DFT results

With the study of a defect (r2SCAN, against HSE06's band edges), we obtain for a Cr$_{\mathrm{Ge}}$ center in Mg$_{2}$SnGeP$_{4}$ (I$\bar{4}$, #82) a formation energy of the defect with the Fermi level at mid-gap, under growth conditions that favour it of 1.58 eV and an E$_{form}$ (lowest-energy defect site, midgap E$_{F}$, growth conditions favouring the defect) of 1.58 eV.
With r2SCAN+rVV10, we obtain for Mg2Sn2As3P (C2) a maximum eigenvalue of the hole effective-mass tensor of 1.28 mₑ, a splitting between the top two valence bands at the VBM of 0.11 eV, a closest approach in energy of the top valence band to the next lower band around the VBM of 0.04 eV and an energy separation between the VBM and the opposite-spin valence band edge of 0.00 eV.
Calculations on a Vac$_{\mathrm{O}}^{0}$ center in Sr$_{5}$Nb$_{5}$O$_{17}$ (Immm, #71) with r2SCAN yield a net moment change per monovacancy (ΔM$_{vac}$) of 0.00 μ_B.
With r2SCAN, we obtain for Hf$_{3}$CoAl$_{2}$C (Fd$\bar{3}$m, #227) a calculated energy gap of 0.00 eV.
Calculations on AgCd$_{15}$Be$_{8}$O$_{24}$ (P1, #1) with HSE06 yield a calculated energy gap of 1.75 eV.
With r2SCAN+rVV10, we obtain for BaAu$_{2}$S$_{2}$ (I4$_{1}$/amd, #141) (remark: no self-trapped carrier was found) a hole self-trapping energy of 0.00 eV.
Calculations on KLi2PS4 (I-42m) with DD-r2SCANH yield an E$_{g}$^dir − E$_{g}$ (DD-r2SCANH) of 0.00 eV.
Calculations on YSc7In8Se16 (C2/m) with HSEsol yield a magnetization M of 0.00 μ_B/atom.
With HSE06, we obtain for MgZn$_{2}$Se$_{2}$S (Cmc2$_{1}$, #36) a calculated smallest direct band-gap energy E$_{g}$,dir of 3.18 eV and a calculated fundamental gap including spin–orbit effects of 3.09 eV.
Calculations on CsErZnTe$_{3}$ (Cmcm, #63) with r2SCAN yield a formation energy per atom of -1.30 eV/atom.
With r2SCAN, we obtain for a dilute Cu solute in Hf$_{3}$Zr$_{2}$N$_{4}$ (C2/m, #12) a solution energy of Cu of 1.90 eV, a solution energy of Cu at the solubility limit of 2.35 eV, a V(cell with one Cu solute) − V(pristine cell) of 12.1 Å3 and a ΔH$_{sol}$(saturation) − ΔH$_{sol}$(elemental reference) of 0.45 eV.
With HSE06, we obtain for K$_{2}$CuVSe$_{4}$ (Fddd, #70) a calculated smallest direct band-gap energy E$_{g}$,dir of 2.10 eV and a calculated fundamental gap including spin–orbit effects of 1.91 eV.
With r2SCAN, we obtain for L12 Fe$_{3}$Pt a ΔE for the lowest-energy site swap of two unlike atoms of 0.43 eV.
Calculations on a (012)-oriented surface of MnPd$_{2}$ (Pnma, #62) with r2SCAN yield a workfunction of 4.42 eV.
With band alignment in G0W0 (on r2SCAN's bands), we obtain for a (0001)-oriented surface of Ga$_{2}$TeS (P3m1, #156) (remark: from the mean of two unlike faces) an IP (G0W0) of 5.72 eV and a one-shot GW electron affinity at the most stable facet of 3.98 eV.
Calculations on Na$_{15}$TlPt$_{8}$H$_{16}$F$_{64}$ (C2, #5) with r2SCAN yield a calculated energy gap of 2.49 eV.
Calculations on La36W5TeO72 (P-1) with r2SCAN yield a magnetization M of 0.00 μ_B/atom.
With r2SCAN, we obtain for SrCrHO$_{2}$ (P4/mmm, #123) a largest atom-resolved magnetic moment of 2.11 μ_B, a μ$_{0M}$ of 0.00 T and an energy change from FM to the most stable non-FM ordering of -186 meV per magnetic atom.
Calculations on Bi2TiO5 (Cmc21) with r2SCAN+rVV10 yield a D$_{calc}$ of 7.54 g/cm³, an E$_{hull}$ (compound itself excluded from the hull) of 32 meV/atom and an atomisation energy per atom of 5.13 eV/atom.
Calculations on a (100)-oriented surface of Th$_{4}$Ru$_{7}$Sb$_{6}$ (Im$\bar{3}$m, #229) with r2SCAN yield a surface energy of 1.48 J m-2.
Calculations on Dy$_{2}$Pd$_{4}$Ga$_{3}$ (Cmce, #64) with r2SCAN (remark: 4f moments left out) yield a magnetization M of 0.00 μ_B/atom.
Calculations on a (001)-oriented surface of Hf$_{5}$ZrN$_{3}$ (C2/m, #12) with RPBE yield a RPBE ΔE$_{ads}$(*H) of -1.14 eV.
With r2SCAN, we obtain for the (001) surface of Ag2MgSnTe4 (I-42m) (remark: may be polar) a surface energy of 0.65 J m-2.
With r2SCAN for the defects, against the other code's G0W0 band edges, we obtain for TiSn9O20 (C2/m) a p-type pinning level above the G0W0 valence band edge of 1.26 eV and an n-type doping limit below the G0W0 CBM of -1.60 eV.
Calculations on MnIr$_{2}$ (Cmmm, #65) with r2SCAN yield a magnetization M of 0.00 μ_B/atom.
Calculations on orthorhombic Ca$_{3}$Mn$_{2}$O$_{7}$ (Cmc2$_{1}$, #36) with HSE06, on the structure from r2SCAN yield an electronic dielectric constant of 5.54.
Calculations on Ag$_{32}$Sn$_{7}$WSe$_{32}$ (Cm, #8) with r2SCAN+rVV10 yield a bulk elastic modulus of 41 GPa.
With r2SCAN, we obtain for a (31$\bar{1}$)-oriented surface of Cu$_{5}$Ge$_{2}$Se$_{7}$ (C2, #5) a surface energy of 0.47 J m-2.
Calculations on Hf3Ge2 (P4/mbm) with r2SCAN yield a ΔE for the lowest-energy site swap of two unlike atoms of 4.79 eV.
Calculations on Ca$_{8}$Ge$_{7}$VO$_{24}$ (P$\bar{1}$, #2) with r2SCANh yield a D$_{calc}$ of 5.09 g/cm³ and an E$_{hull}$ (compound itself excluded from the hull) of 56 meV/atom.
With r2SCAN, we obtain for HoRh$_{4}$Si$_{2}$ (Pnma, #62) a bulk elastic modulus of 201 GPa.
With G0W0 with spin-orbit coupling, we obtain for SrPtTeO$_{6}$ (P312, #149) a calculated energy gap of 4.47 eV.